First-principles data

bare W(100), one impact of a neutral 15 eV He atom, incident along the normal, on a line that passes 0.81 Å from W at the top and 1.67 Å from W 1.5 Å below the top, slab at 0 K by r2SCAN molecular dynamics (remark: not checked against measurements; one trajectory, not a mean) -> residual broken-bond count in the slab 0.00